Calculated properties

| crystal | system | theory | remark | In 1s BE shift (initial state only) vs. mean In BE of the defect-free film [eV] | In 1s BE shift (initial state only, same atom, defective minus pristine) [eV] |
|---|---|---|---|---|---|
| low-density a-InGaZnO4 model with ρ = 5.24 g·cm⁻³ | In atom (bonded to 5 O; 2.56 Å from the defect) at interstitial H (charge +1; as a hydroxyl; nearest metals In at 2.6 Å, Zn at 2.6 Å, Ga at 2.7 Å, In at 2.8 Å and Zn at 2.8 Å) | r2SCAN | not checked against measurements; a learned potential made the glass; without the cell's charged background, about 0.2 eV higher per unit of positive charge; with the core hole its sign may differ | 0.07 | 0.32 |